TaCoRhIr (Pmmm) was studied in DFT-r2SCAN, where its shear modulus of elasticity equals 141 GPa, its Young's modulus E equals 360 GPa, its Poisson's ratio equals 0.27, its ρ<sub>calc</sub> equals 15.9 g/cm3, its inverse volume compressibility equals 263 GPa and its universal elastic anisotropy index equals 0.72. Na<sub>2</sub>Ni(SeO<sub>4</sub>)<sub>2</sub>·2H<sub>2</sub>O (P-1) was studied in r2SCAN+U, where its shear modulus of elasticity equals 26.2 GPa, its Young's modulus E equals 67.0 GPa, its Poisson's ratio equals 0.28, its ρ<sub>calc</sub> equals 3.51 g/cm3, its inverse volume compressibility equals 48.6 GPa and its universal elastic anisotropy index equals 0.72. Within DFT-r2SCAN, Y<sub>6</sub>CoZn<sub>5</sub> (Immm) is found to have a shear modulus of elasticity of 38.8 GPa, a Young's modulus E of 97.2 GPa, a Poisson's ratio of 0.25, a ρ<sub>calc</sub> of 5.75 g/cm3, an inverse volume compressibility of 65.6 GPa and a universal elastic anisotropy index of 0.41. Sr<sub>2</sub>YInTe<sub>5</sub> (Cmc2<sub>1</sub>) was studied in r2SCAN+rVV10, where its shear modulus of elasticity equals 19.1 GPa, its Young's modulus E equals 48.6 GPa, its Poisson's ratio equals 0.27, its ρ<sub>calc</sub> equals 5.53 g/cm3, its inverse volume compressibility equals 34.9 GPa and its universal elastic anisotropy index equals 0.35. InAlSe<sub>3</sub> (Cmc2<sub>1</sub>) was studied in r2SCAN+rVV10, where its shear modulus of elasticity equals 15.4 GPa, its Young's modulus E equals 40.1 GPa, its Poisson's ratio equals 0.31, its ρ<sub>calc</sub> equals 4.90 g/cm3, its inverse volume compressibility equals 29.4 GPa and its universal elastic anisotropy index equals 5.4. Within DFT-r2SCAN, V<sub>5</sub>MoFe<sub>4</sub> (P4/mmm) is found to have a shear modulus of elasticity of 86.9 GPa, a Young's modulus E of 215 GPa, a Poisson's ratio of 0.24, a ρ<sub>calc</sub> of 7.28 g/cm3, an inverse volume compressibility of 136 GPa and a universal elastic anisotropy index of 0.11. LaIrSiP (P4/nmm) was studied in DFT-r2SCAN, where its shear modulus of elasticity equals 68.2 GPa, its Young's modulus E equals 171 GPa, its Poisson's ratio equals 0.25, its ρ<sub>calc</sub> equals 8.09 g/cm3, its inverse volume compressibility equals 111 GPa and its universal elastic anisotropy index equals 0.77. Within r2SCAN+rVV10, SiP (R3m) is found to have a shear modulus of elasticity of 31.3 GPa, a Young's modulus E of 75.2 GPa, a Poisson's ratio of 0.20, a ρ<sub>calc</sub> of 2.38 g/cm3, an inverse volume compressibility of 27.1 GPa and a universal elastic anisotropy index of 7.2. When SiP (Cmc21) is measured, the density is 2.4 g/cm³ (powder). MnCr<sub>3</sub>(PO<sub>4</sub>)<sub>4</sub> (Pm) was studied in r2SCAN+U, where its shear modulus of elasticity equals 63.2 GPa, its Young's modulus E equals 151 GPa, its Poisson's ratio equals 0.19, its ρ<sub>calc</sub> equals 3.76 g/cm3, its inverse volume compressibility equals 81.9 GPa and its universal elastic anisotropy index equals 0.25. La<sub>2</sub>Al<sub>3</sub>Si<sub>4</sub> (Cmce) was studied in DFT-r2SCAN, where its shear modulus of elasticity equals 51.1 GPa, its Young's modulus E equals 126 GPa, its Poisson's ratio equals 0.23, its ρ<sub>calc</sub> equals 4.39 g/cm3, its inverse volume compressibility equals 78.3 GPa and its universal elastic anisotropy index equals 0.22. Within DFT-r2SCAN, Ca<sub>4</sub>MgS<sub>5</sub> (Immm) is found to have a shear modulus of elasticity of 43.8 GPa, a Young's modulus E of 107 GPa, a Poisson's ratio of 0.22, a ρ<sub>calc</sub> of 2.60 g/cm3, an inverse volume compressibility of 64.0 GPa and a universal elastic anisotropy index of 0.13. Within DFT-r2SCAN, ordered CaIn<sub>0.75</sub>Ga<sub>0.25</sub> (P4/mmm) is found to have a shear modulus of elasticity of 23.6 GPa, a Young's modulus E of 58.9 GPa, a Poisson's ratio of 0.25, a ρ<sub>calc</sub> of 4.37 g/cm3, an inverse volume compressibility of 38.6 GPa and a universal elastic anisotropy index of 2.7.